AlP (F-43m) with Mg on 1.56% of the Al sites (3.8×10²⁰ cm⁻³), periodic array of neutral dopants, at the undoped r2SCAN lattice, no spin-orbit coupling; TASK on r2SCAN geometries (remark: not checked against measurements); Fermi level below the valence band edge (undoped host with as many holes in rigid bands) 0.082 eV; density of states at the Fermi level (undoped host with as many holes in rigid bands) 6.8e+21 per eV per cm³
P-4m2 GaAlAs₂ with 3.4×10²⁰ Cd atoms/cm³ occupying 3.12% of the Ga positions, ordered alloy, periodic dopants in charge state q = 0, undoped lattice parameters from r2SCAN, w/o SOC; LAK on r2SCAN geometries (remark: not checked against measurements); Fermi level below the valence band edge (undoped host with as many holes in rigid bands) 0.120 eV; density of states at the Fermi level (undoped host with as many holes in rigid bands) 4.6e+21 per eV per cm³
P-doped 2H-WSe₂ (P63/mmc) with 1% of Se sites substituted (3.2×10²⁰ cm⁻³), non-SOC calculation, bulk layered phase, ordered array of charge-neutral dopants, undoped lattice constants from r2SCAN+rVV10; TASK on r2SCAN+rVV10 geometries (remark: not checked against measurements; the sampled k-points may miss some valleys); Fermi level below the valence band edge 0.163 eV; Fermi level below the conduction band edge 1.502 eV
heavily antimony-doped ZnTe (F-43m, 1.1×10²¹ dopant atoms/cm³ on 6.25% of the tellurium sites), non-SOC calculation, ordered array of charge-neutral dopants, undoped r2SCAN+rVV10 cell parameters; HSE06 on r2SCAN geometries (remark: not checked against measurements); Fermi level below the valence band edge (undoped host with as many holes in jellium) 0.260 eV
AlSb (F-43m) with Cd on 1.56% of the Al sites (2.7×10²⁰ cm⁻³), periodic array of neutral dopants, at the undoped r2SCAN+rVV10 lattice, no spin-orbit coupling; TASK on r2SCAN geometries (remark: not checked against measurements); Fermi level below the valence band edge (undoped host with as many holes in jellium) 0.115 eV
P-4m2 GaAlAs₂ with 6.8×10²⁰ C atoms/cm³ occupying 3.12% of the As positions, ordered alloy, periodic dopants in charge state q = 0, undoped lattice parameters from r2SCAN, w/o SOC; HSE06 on r2SCAN geometries (remark: not checked against measurements); Fermi level below the valence band edge 0.187 eV; Fermi level below the conduction band edge 1.955 eV
heavily zinc-doped AlAs (F-43m, 1.4×10²¹ dopant atoms/cm³ on 6.25% of the aluminum sites), periodically repeated neutral dopants, lattice constants fixed at the undoped r2SCAN values, no SOC; r2SCAN meta-GGA (remark: not checked against measurements); Fermi level below the valence band edge 0.201 eV; Fermi level below the conduction band edge 1.959 eV
SiGe (F-43m) with Zn on 6.25% of the Ge sites (1.5×10²¹ cm⁻³), ordered alloy, periodic array of neutral dopants, at the undoped r2SCAN lattice, no spin-orbit coupling; HSE06 on r2SCAN geometries (remark: not checked against measurements); Fermi level below the valence band edge (undoped host with as many holes in rigid bands) 0.672 eV; density of states at the Fermi level (undoped host with as many holes in rigid bands) 7.6e+21 per eV per cm³
SiGe (space group F-43m) doped with 3.7×10²⁰ cm⁻³ V occupying 1.56% of the Ge sublattice, ordered alloy, periodic dopants in charge state q = 0, undoped lattice parameters from r2SCAN, w/o SOC; LAK on r2SCAN geometries (remark: not checked against measurements); Fermi level below the valence band edge 0.142 eV; Fermi level below the conduction band edge 1.299 eV
lithium-doped CdTe (F-43m) with a dopant concentration of 9.0×10²⁰ atoms/cm³ (6.25% of the cadmium replaced), non-SOC calculation, ordered array of charge-neutral dopants, undoped r2SCAN+rVV10 cell parameters; TASK on r2SCAN geometries (remark: not checked against measurements); Fermi level below the valence band edge (undoped host with as many holes in rigid bands) 0.199 eV; density of states at the Fermi level (undoped host with as many holes in rigid bands) 7.1e+21 per eV per cm³
InAs (F-43m) with Sn on 6.25% of the As sites (1.1×10²¹ cm⁻³), periodic array of neutral dopants, at the undoped r2SCAN+rVV10 lattice, no spin-orbit coupling; r2SCAN meta-GGA (remark: not checked against measurements); Fermi level below the valence band edge (undoped host with as many holes in rigid bands) 0.282 eV; density of states at the Fermi level (undoped host with as many holes in rigid bands) 6.3e+21 per eV per cm³
beryllium-doped GaP (F-43m) with a dopant concentration of 7.7×10²⁰ atoms/cm³ (3.12% of the gallium replaced), periodically repeated neutral dopants, lattice constants fixed at the undoped r2SCAN values, no SOC; HSE06 on r2SCAN geometries (remark: not checked against measurements); Fermi level below the valence band edge (undoped host with as many holes in rigid bands) 0.219 eV; density of states at the Fermi level (undoped host with as many holes in rigid bands) 5.4e+21 per eV per cm³